trigonal CaBi2O6 (P-31m, trigonal), -1% (10-10) biaxial strain by mBJ -> hole effective mass (harmonic mean over directions) 4.902 m_e
wurtzite CdSe by rSCAN (remark: doubtful: it includes the strain energy of another functional's geometry) -> ΔE_f -0.75 eV atom⁻¹; vs experiment: formation enthalpy = -0.705 eV/atom (α (hexagonal), 298 K)
SrRuFeO6 (P-31c), -4.5% biaxial strain in the (0001) plane, other dimensions held by HSE -> magnetic moment per atom 0.67 μB per atom
NbVB2 (P21/m), P21/m order with 60% unlike pairs by MS-PBEl (remark: doubtful: it includes the strain energy of another functional's geometry) -> energy relative to the ordered Amm2 structure 21.06 meV atom⁻¹